[GGA-PBE] Co4HfZrSi4 (C2/m), (010) surface, 3.7 Å film: density of states within about 0.2 eV of the Fermi level = 0.884 states/eV per atom
[GGA-PBEsol] C14 CaMg2, (10-10)-oriented surface, 16.1 Å thick: density of states within about 0.2 eV of the Fermi level = 0.756 states/eV per atom